{"compound": "Cd2HgS2Se", "space_group": "Imm2", "method": "mBEEF", "computed band gap [eV]": 0.80}
{"compound": "BiInSb₂Se₆", "space_group": "No. 8", "system": "ultrathin sheet, layer number N = 1", "method": "HSE06+D3", "computed band gap [eV]": 1.23}
{"compound": "Al2SSe2", "space_group": "Imm2", "method": "HSE06", "computed band gap [eV]": 3.32}
{"compound": "(001)-oriented La₃IrPt surface", "space_group": "No. 12", "system": "t_film = 9.4 Å", "method": "HSE06", "computed band gap [eV]": 0.00}
{"compound": "Al2PAs", "space_group": "R-3m", "system": "(11-20) surface, 9.0 Å film", "method": "HSE06", "computed band gap [eV]": 0.00}
{"compound": "(110)-oriented Co₃CuAl₄ surface", "space_group": "No. 123", "system": "t_film = 4.0 Å", "method": "HSE06", "computed band gap [eV]": 0.00}
{"compound": "MnPtGe", "space_group": "P-6m2", "system": "(11-20) surface, 8.5 Å film", "method": "MS-B86bl", "computed band gap [eV]": 0.00}
{"compound": "NaScAsPO7", "space_group": "P1", "method": "r²SCAN", "computed band gap [eV]": 4.93}
{"compound": "ZnGeCS", "space_group": "No. 156", "method": "WC", "computed band gap [eV]": 1.35}
{"compound": "(010)-oriented CaBiO₂Cl surface", "space_group": "No. 11", "system": "t_film = 6.1 Å", "method": "r²SCAN", "computed band gap [eV]": 3.60}
{"compound": "ordered MgS₀.₅Te₀.₅", "space_group": "No. 156", "method": "r²SCAN", "computed band gap [eV]": 2.12}
{"compound": "Rb4BeP2", "space_group": "R-3m", "method": "sX-LDA", "computed band gap [eV]": 1.02}
{"compound": "(110)-oriented Pd₅Sn surface", "space_group": "No. 67", "system": "t_film = 9.1 Å", "method": "PBEsol", "computed band gap [eV]": 0.00}
{"compound": "NiTa₂O₆", "space_group": "No. 136", "method": "HSE06", "computed band gap [eV]": 4.30}
{"compound": "Rh6Al2B", "space_group": "Fm-3m", "system": "(111) surface, 13.5 Å film", "method": "PBEsol", "computed band gap [eV]": 0.00}
{"compound": "(100)-oriented NbFeGe surface", "space_group": "No. 62", "system": "t_film = 12.5 Å", "method": "HSE03", "computed band gap [eV]": 0.00}